DFT results

At the DD-PBE0 on HSE06 geometries level, C on O's site next to Sn on Si's site in α-quartz SiO2 [P3221] (charge +1, spin 1/2, about C1 symmetry, nucleus: Sn with 2 O at 1.97 to 2.30 Å, part of the defect, 3.03 Å from the atom with the most spin) (remark: this charge is never the stable one; the isotropic part lacks core polarization) shows an isotropic ¹¹⁹Sn hyperfine coupling constant A_iso of -64.2 MHz and an anisotropic ¹¹⁹Sn hyperfine coupling constant b (A∥ = a + 2b) of -32.3 MHz.